DFT results

Within HSE06 ΔSCF on r2SCAN+rVV10 geometries, a C atom (in C2H6In; bonded to 3 H and In) of reacted InMe3 (split into C2H6In (on Al and F) and CH3 (on Al)) on AlN(0001) surface with three F atoms per four surface Al atoms (adsorbed at a surface density of 1.00 × 10¹⁴ per cm²) (remark: its lab check passed, but had no case like this; the slab has an unscreened polarization field; the slab's own field lowers the top's lines by roughly 0.55 eV against the substrate's; other products may be lower) is found to have a core-level C 1s binding energy (from the vacuum level of the adsorbate-free surface, calibrated to one measured line) of 290.18 eV.